When the reaction O-H* + MoO2Cl2 → O-MoO2Cl* + HCl at a full inhibitor layer of trichloro(propyl)silane (bound by Si(nPr)Cl3 + H* → SiC3H7Cl2* + HCl; 2.7 per nm²), less one molecule per cell, on a-Al2O3 with a surface OH coverage of 7.2 per nm² (1.11 nm² periodic slab, gas held at 10 Pa) is calculated with transition-state theory on ωB97M-V//r2SCAN+rVV10 (remark: not checked against measurements; a higher saddle may lie on the way; one patch of a glass that a learned potential made; the slab has a lower form; with estimated vibrations), the log₁₀ of the net reaction rate per surface site (s⁻¹) at 250 °C, side reactions ignored is 1.7, the log₁₀ of the net reaction rate per surface site (s⁻¹) at 400 °C, side reactions ignored is 1.0 and the log₁₀ of the net reaction rate per surface site (s⁻¹) at 550 °C, side reactions ignored is 0.7.
We ran one-shot HSE06 on r2SCAN+rVV10 orbitals and geometries on a freestanding (111)-oriented ZrO2 thin film 2 cation layers thick, cut from the ferroelectric orthorhombic Pca2_1 phase (polar direction c, 46 Å² surface cell with 1 F⁻ attached to the positive face and 1 O exchanged for F on the negative face) (remark: not checked against measurements; the k-mesh can miss a band edge) and found that its electron affinity χ of the positively poled surface, referenced to the bulk conduction band minimum is 2.92 eV and its electron affinity (EA) based on the bulk conduction band edge, on the face with negative polarisation charge is 2.35 eV.